Calculated properties

W-doped β-Ga2O3 (C2/m, 1.67% of Ga sites substituted, 6.3×10²⁰ cm⁻³), periodic array of neutral dopants, site beside 6 O, at the undoped r2SCAN lattice, site symmetry m
functional: r2SCAN
remark: not checked against measurements
average bond length around W: 2.089 angstrom
distance from W to its closest neighboring atom: 2.053 angstrom
largest first-shell W–neighbor separation: 2.131 angstrom
W off-center displacement: 0.03 angstrom
magnetic moment per dopant atom: 2.82 μ_B
⟨dNN⟩ of the replaced atom in the pure host: 1.998 angstrom

In-site-doped InGaZnO4 (R3m, W/(W + In) = 6.25 at.%, N_W = 7.7×10²⁰ cm⁻³), crystal with Ga and Zn in separate layers, periodic array of neutral dopants, at the undoped r2SCAN lattice, site symmetry 3m
functional: r2SCAN
remark: not checked against measurements
average bond length around W: 2.090 angstrom
distance from W to its closest neighboring atom: 2.084 angstrom
largest first-shell W–neighbor separation: 2.095 angstrom
W off-center displacement: 0.02 angstrom
magnetic moment per dopant atom: 2.39 μ_B
⟨dNN⟩ of the replaced atom in the pure host: 2.188 angstrom

β-Ga2O3 (C2/m) with W on 4.17% of the Ga sites (1.6×10²¹ cm⁻³), periodic array of neutral dopants, site beside 6 O, at the undoped r2SCAN lattice, site symmetry m
functional: r2SCAN
remark: not checked against measurements
average bond length around W: 2.086 angstrom
distance from W to its closest neighboring atom: 2.047 angstrom
largest first-shell W–neighbor separation: 2.127 angstrom
W off-center displacement: 0.02 angstrom
magnetic moment per dopant atom: 2.82 μ_B
⟨dNN⟩ of the replaced atom in the pure host: 1.998 angstrom

W-substituted SnO2 (P42/mnm, 3.12% of the Sn sublattice, dopant concentration 8.6×10²⁰ cm⁻³), periodic array of neutral dopants, at the undoped r2SCAN lattice, site symmetry mmm
functional: r2SCAN
remark: not checked against measurements
average bond length around W: 1.980 angstrom
distance from W to its closest neighboring atom: 1.953 angstrom
largest first-shell W–neighbor separation: 1.994 angstrom
W off-center displacement: 0.00 angstrom
magnetic moment per dopant atom: 0.99 μ_B
⟨dNN⟩ of the replaced atom in the pure host: 2.064 angstrom